Calculated properties

Compound; Symmetry; Case; Functional; Remark; Result
Ge4Sn2SeTe5; Cm; -; PBEsol; doubtful: the gap is so narrow that the bands may be inverted; reciprocal of the direction-averaged inverse hole effective mass 0.059 m_0
SiBiTe₃; P3̄1m, trigonal; free-standing 2D crystal, 1 ML; rVV10; -; reciprocal of the direction-averaged inverse hole effective mass 0.799 m_0
Cs₂KMoBr₆ (cesium potassium molybdenum bromide); Fm3̄m, cubic; -; LDA; -; "reciprocal of the direction-averaged inverse hole effective mass 2.598 m_0; maximum spin magnetic moment on a single atom 2.345 μB"
Tl₂HgSiTe₄; I4̄2m, tetragonal; -; TASK; -; reciprocal of the direction-averaged inverse hole effective mass 0.483 m_0
Cs₂AgIrCl₆ (cesium silver iridium chloride); Fm3̄m, cubic; -; mBEEF; -; reciprocal of the direction-averaged inverse hole effective mass 3.078 m_0
Cd₂Hg₂ZnS₅ (cadmium mercury zinc sulfide); I4̄m2, tetragonal; -; r²SCAN; -; reciprocal of the direction-averaged inverse hole effective mass 0.253 m_0
Mo₂SSe₂Te; Cm, monoclinic; -; LDA; -; reciprocal of the direction-averaged inverse hole effective mass 1.276 m_0
CsCdInP2; C2/m; -; r2SCAN+SOC; -; reciprocal of the direction-averaged inverse hole effective mass 0.784 m_0
AuPS₂; Pm, monoclinic; -; rev-vdW-DF2; -; "reciprocal of the direction-averaged inverse hole effective mass 0.844 m_0; shear modulus (VRH average) 15.23 GPa; Hill-averaged Young's modulus 38.97 GPa; ν (Hill average) 0.279"
CdZn2S2Te; P3m1; -; SG4; doubtful: the gap is so narrow that the bands may be inverted; reciprocal of the direction-averaged inverse hole effective mass 0.187 m_0
Zn₄Hf₃SnO₁₂ (zinc hafnium tin oxide); P1̄, triclinic; -; LAK; doubtful; reciprocal of the direction-averaged inverse hole effective mass 1.130 m_0
Rb4Mg4Bi3As; I4mm; -; SCAN+rVV10; doubtful; reciprocal of the direction-averaged inverse hole effective mass 0.442 m_0